DFT results

Q: What does r2SCAN shifted to the HSE06 gap give for RbNa3SnO4 (space group I41/a, No. 88)?
A: The long-wavelength index of refraction is 1.66, the electronic part of the relative permittivity (εel) is 2.74, the refractive index n (λ = 589 nm) is 1.69, the optical anisotropy Δn in the long-wavelength limit is 0.001, the birefringence Δn at 589 nm is 0.001 and the Abbe number is 24.

Q: What does r2SCAN give for Zr2Ni2AlSb (space group I-42d)?
A: The CBM effective mass is 0.70 m_e.

Q: What does r2SCAN give for RaGaSiH (space group P3m1, No. 156)?
A: The CBM effective mass is 0.33 m_e.

Task: estimate the r2SCAN+U result for RbCrUO6 (space group P21/c).
Answer: crystallographic density Dx 5.33 g cm⁻³

Task: estimate the r2SCAN+rVV10 result for C12H8F3N3O (space group P-1).
Answer: mean Bader basin volume V_Bader of C 8.8 Å3, mean Bader basin volume V_Bader of H 5.3 Å3, mean Bader basin volume V_Bader of O 16.6 Å3, mean Bader basin volume V_Bader of N 15.2 Å3 and mean Bader basin volume V_Bader of F 15.0 Å3

Task: estimate the r2SCAN result for Ca2Ag9In (space group R-3m).
Answer: electronic density of states at the Fermi level N(EF) 0.31 per eV per atom

Q: What does r2SCAN give for Yb2Cd(BO3)2 (space group C2/m, No. 12)?
A: The formation energy is -2.62 eV/atom.

Task: estimate the r2SCAN+U result for SFMO (space group P21/c, No. 14).
Answer: Vzz(Mo) 5.67 ×10²¹ V/m², EFG asymmetry (Mo) 0.33, Mo quadrupolar coupling constant CQ (absolute value) 3.02 MHz and maximum molybdenum nuclear quadrupole resonance (NQR) frequency 0.888 MHz

Task: estimate the r2SCAN+U result for BaBi2CoO2(PO4)2 (space group P21/c).
Answer: VB effective density of states at 300 K 3.5e+20 per cm³, valence-band separation Ev1 − Ev2 within the VBM spin channel 0.00 eV and energy offset to the valence-band maximum of the other spin channel 0.27 eV

Task: estimate the r2SCAN+U+rVV10 shifted to the HSE06 gap result for LiTlMnCl4 (space group P21/m, No. 11).
Answer: long-wavelength index of refraction 1.88, electronic part of the relative permittivity (εel) 3.54, refractive index n (λ = 589 nm) 1.92, optical anisotropy Δn in the long-wavelength limit 0.063, birefringence Δn at 589 nm 0.069 and Abbe number 30

Q: What does r2SCAN give for Mg5Ag4In4 (space group I4/m, No. 87)?
A: The mean Bader basin volume V_Bader of Mg is 8.0 Å3, the mean Bader basin volume V_Bader of Ag is 31.8 Å3 and the mean Bader basin volume V_Bader of In is 27.5 Å3.

Q: What does r2SCAN give for LaCu2Ag (space group Cmcm, No. 63)?
A: The average partial charge on lanthanum by Bader partitioning is 1.53 e, the average partial charge on copper by Bader partitioning is -0.41 e and the average partial charge on silver by Bader partitioning is -0.71 e.

Task: estimate the r2SCAN+rVV10 result for SrC18 (space group P-62m, No. 189).
Answer: compression modulus 149 GPa

Task: estimate the r2SCAN result for ZrNbV2Ge2 (space group P4mm, No. 99).
Answer: closest V–Ge contact distance 2.59 Å, V–V nearest-neighbor distance 2.59 Å, closest Nb–Ge contact distance 2.70 Å and closest Zr–Ge contact distance 2.71 Å

Q: What does r2SCAN give for AgRuCl6 (space group R-3, No. 148)?
A: The conduction-band effective mass parallel to the ab plane is 1.9 m_e and the me*[001] is 1.9 m_e.

Task: estimate the r2SCAN result for Hf3TiPt2N (space group Immm).
Answer: hafnium 5d occupation number per atom 2.8, EF-referenced center of mass of the occupied Hf 5d partial DOS -2.70 eV, titanium 3d occupation number per atom 2.7, EF-referenced center of mass of the occupied Ti 3d partial DOS -2.33 eV, platinum 5d occupation number per atom 8.8 and EF-referenced center of mass of the occupied Pt 5d partial DOS -4.00 eV